Computed values

[PBEsol on r2SCAN+rVV10 geometries] Zr in place of Hf at the 180° domain wall on (010) in polar orthorhombic (Pca21) HfO2, with the tetragonal pattern kept and the polar layers in register, at -1% biaxial strain across the polar axis, charge 0, defect at (0, 0, 0) of the non-polar parent's cell, one defect per 53 Å² of wall (remark: not checked against measurements): defect–domain-wall binding energy (positive = attractive) = 0.029 eV, abs(ΔE) between the two domains = 0.000 eV
[r2SCAN+rVV10] α-cristobalite SiO2(101) with a single-silanol density of 4.9 nm⁻², gain peak (mostly the symmetric C-H stretch of CH3 bonded to Ga) in the infrared difference spectrum (after less before, reacting groups only, field normal to the surface, 20 cm-1 line width) of the step O-H* + GaMe3 → O-GaMe2* + CH4, slab model with a cell area of 1.6 nm² (remark: such values missed their lab check in r2SCAN+rVV10; the product may have lower forms): wave number (harmonic) = 3026 1/cm
[r2SCAN] a-InGaZnO4 (low density, 5.24 g/cc), O atom (bonded to 1 In and 2 Ga; 2.71 Å from the defect) at an O vacancy (charge 0; the missing O was bonded to 1 In, 1 Ga and 1 Zn; nearest metals Zn at 1.6 Å, Ga at 1.8 Å, In at 2.5 Å, Zn at 2.6 Å and In at 3.1 Å) (remark: such values missed their lab check; a learned potential made the glass): ¹⁷O QCC (C_Q) = 5.62 MHz, electric-field-gradient (EFG) asymmetry η = 0.67
[r2SCAN + Boltzmann transport with a constant relaxation time] Nb3AsTe3 (P63/m), r2SCAN structure (remark: this method missed its lab check on Hall coefficients for a constant mean free path; so anisotropic that a polycrystal's value can lie far from the mean): ordinary R_H (B ∥ a, B → 0, 295 K) = -23.9 ×10⁻¹⁰ m³/C, normal Hall coefficient at 295 K in a weak magnetic field parallel to c (negative for n-type conduction) = -26.4 ×10⁻¹⁰ m³/C, low-field ordinary Hall constant at 295 K, averaged over field directions (positive if hole-like) = -24.7 ×10⁻¹⁰ m³/C
[PBEsol (partly with r2SCAN force constants) + T-matrix and Boltzmann transport] 3C-SiC (F-43m, #216), Y on the Si site, defect charge -1, concentration 1e20 cm⁻³, carrier-phonon scattering not included (remark: the same calculation in r2SCAN missed its lab check on dopants that give free carriers; the defect's scattering is probably a little low; may not be converged in the phonon mesh; from a small supercell, whose images affect the defect strongly): relative reduction in κ_ph (300 K) = 62 %, extra thermal resistivity at T = 300 K = 3.3 m K/kW
[r2SCAN] beta-Ga2O3 (C2/m), tetrahedral Ga site: interatomic separation r(Ga-O) for the 3 O atoms closest to Ga = 1.84 Å, stretching force constant between gallium and each of its 3 nearest oxygen atoms = 13.2 eV/Å², interatomic distance r(Ga–O) to the 4th closest O atom = 1.87 Å, spring constant along the line from gallium to the 4th closest oxygen atom = 10.5 eV/Å²
[scalar-relativistic LDA] isolated Ar⁰–Ru⁰ atom pair, for the lowest-energy unrestricted determinant found (remark: unlike r2SCAN's): net number of unpaired spins at a separation of 0.4 Å = 0.00, net number of unpaired spins at a separation of 1 Å = 0.00, net number of unpaired spins at a separation of 2.2 Å = 2
[r2SCAN] P substituting for Co at the coincidence interface of Si-terminated CoSi2(111) with Si-terminated 3C-SiC(111), areal solute density 1/1.10 nm⁻², commensurate 9:13 surface cells, θ = 13.9°, ε(SiC) = 1.5%, 1.5% (remark: not checked against measurements; an idealized interface, with no sites tried inside the SiC): free surface segregation energy, bulk CoSi2 substitutional site → CoSi2 fracture surface (negative when surface-bound) = -1.73 eV
[ωB97M-V without VV10//ωB97X-D3(BJ)] gaseous Cu(CO), name: carbonylcopper: dipole moment = 1.27 D
[PBEsol ΔSCF on r2SCAN+rVV10 geometries] Mo(110), with half a layer of O in threefold hollows (2×1), Cl atom (bonded to 3 Mo of the surface) of reacted MoOCl4 (split into Cl3MoO (on Mo and O) and Cl (on Mo)), coverage 0.89 per nm² (remark: its lab check passed, but had no case like this; other products may be lower): Cl 2p3/2 binding energy (referenced to the Fermi level, calibrated to one measured line) = 199.01 eV
[RPBE//rev-vdW-DF2] CH3N(CH3)CH2C(CH3)O adsorbed on Ni(111) (remark: the same calculation in rev-vdW-DF2 missed its lab check): ΔE_ads (negative for stable adsorption) = 0.38 eV, reaction energy of formation from gaseous CH4, H2O, NH3 and H2 = 6.75 eV
[RPBE//r2SCAN+rVV10] initially bare NiSi(010), in the setting Pnma, whose b is the shortest axis, after adsorbing 3.5 Cl per nm², removal of one surface atom as NiCl2(g), 1.13 nm² cell (remark: not checked against measurements; an upper bound; the starting surface has a lower form): ΔE_removal at the most favorable site found, with any ligands drawn from the surface = 3.76 eV